When SnGe5Se5Te in P2/m (pressure: 1 GPa) is calculated with GGA-PBEsol, the reflectance at 589 nm is 76.24 %, the refractive index at 589 nm is 3.635, the extinction coefficient at 589 nm is 6.303, the refractive index at 193 nm is 1.433 and the extinction coefficient at 193 nm is 1.728.

When Ti3IrNi3Si5 in R3m (keeping the V3IrNi3Si5 lattice) is calculated with GGA-PBEsol, the density of states within about 0.4 eV of the Fermi level is 0.474 states/eV per atom.

When high-pressure clinoenstatite (MgSiO3) ((100) plane strained biaxially by +2%) is calculated with r²SCAN (remark: doubtful), the hole mass (harmonic mean over directions) is 3.000 m_e.

We ran r²SCAN on In8Al2P8BiSb in Pm (+2% biaxial strain in the (010) plane, other dimensions held) and found that its mean distance to the nearest neighbour is 2.558 Å.

When a nanosheet of CdSn5O6 (both in-plane lattice constants changed by -1.6%) is calculated with DFT-LDA (remark: doubtful), the ionization energy is 5.08 eV.

We ran r²SCAN on Ta2RuPt in Cmmm and found that its density of states within about 0.4 eV of the Fermi level is 0.545 states/eV per atom.

When V3WCo4Ge4 in Pm is calculated with MACE-MPA-0 (machine-learned potential), the volume is 13.0 Å³ per atom.

We ran WC on HfRuSi in Pnma and found that its density of states within about 0.4 eV of the Fermi level is 0.447 states/eV per atom.